| formula | symmetry | theory | elastic Debye temperature [K] |
|---|---|---|---|
| CaCdPH | P6$_3$mc, #186 | PBEsol+D3(BJ)-ATM | 390.6 |
| SrCaS$_2$ | R$\bar{3}$m, #166 | PBEsol | 385.8 |
| Cd$_3$ZnS$_3$Te | R3m, #160 | PBEsol | 218.3 |
| CaInVF$_6$ | P312, #149 | HSEsol | 221.8 |
| VRuCo$_2$ | P4/mmm, #123 | BEEF-vdW | 545.5 |
| Sr2PbSiCl2 | C2/c | HSE06 | 165.4 |
| InGa$_3$PSb$_3$ | P3m1, #156 | PBEsol | 247.7 |
| kesterite-type Li$_2$CuPS$_4$ | - | HSEsol | 351.6 |
| Ca$_2$IrCuN$_2$ | Pmmm, #47 | PBEsol | 395.0 |
| Na2InSbBr6 | R3 | PBEsol | 118.9 |
| Nb$_2$Re$_3$ | C2/m, #12 | PBEsol | 381.4 |
| KHfO$_3$ | C2/m, #12 | PBEsol | 377.6 |
| Ti3NbAl4 | C2/m | PBEsol | 531.4 |
| Sc2AsS | R-3m | PBEsol | 475.6 |
| Ti2Pt2GeSn | R3m | PBEsol | 312.5 |
| Ga$_5$PSb$_4$ | R3m, #160 | PBEsol | 271.5 |
| HfTaNiSi$_3$ | Amm2, #38 | PBEsol | 389.8 |
| orthorhombic CaCl$_2$ | Pnnm, #58 | PBEsol | 256.4 |
| BeZnSi$_2$As$_4$ | I$\bar{4}$, #82 | PBEsol | 410.2 |
| CaZrBi$_2$ | R$\bar{3}$m, #166 | PBEsol | 197.1 |
| LaSnSbS$_6$ | P312, #149 | PBEsol | 243.4 |
| KScS$_2$ | P$\bar{3}$m1, #164 | LDA | 415.2 |
| Sr$_2$PdPtP$_2$ | Pc, #7 | PBEsol | 292.4 |
| SnGe$_4$ | Imma, #74 | GFN1-xTB (tight binding) | 256.0 |